DFT results

According to PBE+D3(BJ), BiSbTe3 (space group R3m) has a cell volume per atom of 32.3 Å^3/atom.

At the DFT (PBE) level, the (11-20) surface of RuIr (space group P-6m2) (6.8 Å film) shows an E_vac − EF of 4.70 eV.